{"formula": "wurtzite aluminium nitride", "sg": "P6_3mc, #186", "case": "Re_Al defect, charge -1, spin 5/2, about C3v symmetry, nucleus: Al with 4 N at 1.85 to 1.90 Å, 3.02 Å from the atom with the most spin, mean of 9 alike", "xc": "HSE06", "remark": "the isotropic part lacks core polarization", "principal ²⁷Al hyperfine value (smallest in size) [MHz]": 2.28, "principal ²⁷Al hyperfine value (middle in size) [MHz]": 3.16, "principal ²⁷Al hyperfine value (largest in size) [MHz]": 3.95}